Calculated properties

r²SCAN predicts that As substituting for Si at the Σ7 (321)[-111] symmetric tilt grain boundary in diamond-cubic Si (most stable site, charge 0, one solute atom per 1.66 nm²) (remark: a carrier is delocalized, so it depends on the cell's size) has a distance between the arsenic solute and its closest silicon neighbor of 2.36 Å, a Q_Bader(As solute) of -0.97 e, a Hirshfeld magnetic moment on the As solute atom of 0.09 μB and an atomic volume of the As solute (Voronoi) of 23.9 Å³.